Simulation summary

Crystal	System	Method	Remark	Result
hydroxylated m-HfO2(-111) slab with 2.3 singly coordinated and 2.3 bridge-bonded OH groups per nm² of surface	surface Hf atom (bonded to 6 O, and to O of the adsorbate; 1.6 Å below the adsorbate-free surface's top heavy atom) beside the adsorbed product of the step O-SiMe2(NMe2)* + H2O → O-SiMe2(OH)* + HNMe2 (earlier: SiMe2(NMe2)2 binds at O-H and loses NMe2 as HNMe2), adsorbed at an areal density of 0.76/nm²	PBEsol ΔSCF on r²SCAN+rVV10 geometries	its lab check passed, but had no case like this; the product may have lower forms; less sure for a transition metal in a compound	Hf 4f7/2 binding energy shift relative to the substrate peak 0.23 eV
OH-terminated α-cristobalite SiO2(101) bearing 4.9 single Si–OH groups per square nanometer	Hf atom (in C2H8GaHfO3; bonded to 3 O, and to 2 O of the surface) of the adsorbed product of the step Hf-O-H* + GaMe3 → Hf-O-GaMe2* + CH4 (earlier: HfCl4 binds at O-H and loses Cl as HCl, then H2O replaces the grafted group's Cl with OH, releasing HCl (three times)), adsorbed at an areal density of 0.61/nm²	PBEsol ΔSCF on r²SCAN+rVV10 geometries	not checked against measurements; the product may have lower forms; less sure for a transition metal in a compound	Hf 4f7/2 chemical shift referenced to the hafnium atom bonded to 4 Cl in the free HfCl4 molecule -1.62 eV